Calculated properties

compound  system  method  remark  result
a free-standing (110) film of 4 cation layers cut from monoclinic (P21/c) Hf0.5Zr0.5O2  Hf and Zr in alternate planes, bare  HSE06 on r2SCAN+rVV10 geometries  not checked against measurements  surface formation energy (mean of both faces) 1.37 J m-2; ΔE_tot w.r.t. the bulk P21/c phase 817.8 meV per cation; ΔE_bulk of the parent phase relative to the m-phase (P21/c) 0.1 meV per cation; absolute vacuum-level difference between the two surfaces 0.03 eV
a free-standing (100) film of 6 cation layers cut from polar orthorhombic (Pca21) ZrO2  polar axis c, at -1.5% biaxial strain, bare  r2SCAN+rVV10  not checked against measurements  surface formation energy (mean of both faces, relative to the equally strained crystal) 1.80 J m-2; relative energy (unstrained monoclinic P21/c bulk taken as zero) 522.4 meV per cation; energy of the equally strained parent crystal relative to the unstrained bulk monoclinic (P21/c) phase 54.2 meV per cation; absolute vacuum-level difference between the two surfaces 0.00 eV
m-HfO2 (010) slab in vacuum (P21/c, 6 cation layers)  NH-for-O exchange at a coverage of 1 per 26 Å² on each surface  r2SCAN+rVV10  not checked against measurements  surface formation energy (mean of both faces, relative to the crystal and free NH3 and H2O at 0 K) 2.45 J m-2; total energy referenced to the monoclinic (P21/c) bulk crystal and isolated NH3 and H2O at T = 0 K 671.4 meV per cation; energy per O-to-NH exchange on the clean film by reaction with NH3 and loss of H2O (products minus reactants) 1.075 eV